Calculated properties

Si(100)-(2×1) surface with every surface dimer terminated by one Cl per atom, etch step (*Ge)(*Si)(*SiCl)SiCl + Cl(g) → (*Si)(*SiCl)SiCl2 + *Ge• (Cl• breaking the Si-Ge back bond, from the Si side; Ge in place of one of the site's Si neighbours), 1.18 nm² supercell by rev-vdW-DF2//r2SCAN+rVV10 (remark: not checked against measurements; other bonds change too; without the halogen atom's spin-orbit coupling) => reaction energy referenced to the separated reactants -1.58 eV